First-principles data

Calculations on ordered Sr₀.₅Ca₀.₅ (Pmmn) (2 + 2 superlattice) with r2SCAN yield a DOS near EF (about ±0.4 eV) of 1.049 states/eV per atom. Calculations on PdPtSi2 (Pmn21) (2 + 2 superlattice) with rSCAN (remark: doubtful: the average over energy may be far from the value at the Fermi level itself, and can even change the other way) yield a DOS near EF (about ±0.4 eV) of 0.235 states/eV per atom. Calculations on Mn₆InGaC₂ (Fm3̄m) (1 + 1 superlattice) with PBEsol yield a DOS near EF (about ±0.4 eV) of 0.916 states/eV per atom, a spin polarization ratio near the Fermi energy of -28.80 % and a largest local spin magnetic moment μ_spin of 1.397 μB. Calculations on WGeSi (I4mm) with PBE+SOC yield a DOS near EF (about ±0.4 eV) of 0.195 states/eV per atom. Calculations on MoVS₂Se₂ (P3m1) with LDA yield a DOS near EF (about ±0.4 eV) of 0.402 states/eV per atom, a spin polarization ratio near the Fermi energy of -6.45 % and a largest local spin magnetic moment μ_spin of 0.319 μB. Calculations on Fe₂Pt₃PdNi₂ (Pmm2) with PBE yield a DOS near EF (about ±0.4 eV) of 0.967 states/eV per atom, a spin polarization ratio near the Fermi energy of -47.18 % and a largest local spin magnetic moment μ_spin of 3.165 μB. Calculations on Cd₄TeSSe₂ (Cm) (1 + 1 superlattice) with PBE yield a DOS near EF (about ±0.4 eV) of 0.154 states/eV per atom. With PBE, we obtain for MoWN2 (P3m1) (2 + 2 superlattice) a DOS near EF (about ±0.4 eV) of 0.367 states/eV per atom. With SCAN, we obtain for Mn₆ZnHgCN (P4mm) (1 + 1 superlattice) a DOS near EF (about ±0.4 eV) of 0.443 states/eV per atom, a spin polarization ratio near the Fermi energy of -27.93 % and a largest local spin magnetic moment μ_spin of 3.490 μB. Calculations on PdCuInBi (P3m1) with WC yield a DOS near EF (about ±0.4 eV) of 0.392 states/eV per atom. With r2SCAN, we obtain for TiMoC (P3m1) a DOS near EF (about ±0.4 eV) of 0.511 states/eV per atom. Calculations on ReMoSSeTe2 (P3m1) (1 + 1 superlattice) with LDA yield a DOS near EF (about ±0.4 eV) of 0.467 states/eV per atom. Calculations on Sn2CSi (P-4m2) with r²SCAN+D3(BJ) yield a DOS near EF (about ±0.4 eV) of 0.095 states/eV per atom. With r2SCAN, we obtain for NiCuIn (P3m1) a DOS near EF (about ±0.4 eV) of 0.591 states/eV per atom. With PBEsol, we obtain for CoPdNi₂Ge₂Si₂ (Pm) (1 + 1 superlattice) a DOS near EF (about ±0.4 eV) of 0.319 states/eV per atom. With optB86b-vdW, we obtain for Ti₂Nb₂Si₃Pd (Pmmm) a DOS near EF (about ±0.4 eV) of 0.664 states/eV per atom. With PW91, we obtain for Pt (Fm-3m) a DOS near EF (about ±0.4 eV) of 1.551 states/eV per atom. Calculations on Nb4AsP3 (Cm) with SCAN yield a DOS near EF (about ±0.4 eV) of 0.247 states/eV per atom. With r2SCAN, we obtain for WB₄ (Immm) a DOS near EF (about ±0.4 eV) of 0.097 states/eV per atom. With PBEsol, we obtain for CoNiSi₄ (R3̄m) a DOS near EF (about ±0.4 eV) of 0.183 states/eV per atom. With AM05, we obtain for Ti4CN (I-4m2) a DOS near EF (about ±0.4 eV) of 0.578 states/eV per atom. Calculations on Mn₂CoNiSi₂ (P6̄m2) (1 + 1 superlattice) with RPBE yield a DOS near EF (about ±0.4 eV) of 0.717 states/eV per atom, a spin polarization ratio near the Fermi energy of -17.46 % and a largest local spin magnetic moment μ_spin of 2.092 μB. Calculations on PdNiGeSi (Pm) with PBE yield a DOS near EF (about ±0.4 eV) of 0.306 states/eV per atom. With r2SCAN, we obtain for HfZrCN (P3m1) (1 + 1 superlattice) a DOS near EF (about ±0.4 eV) of 0.290 states/eV per atom.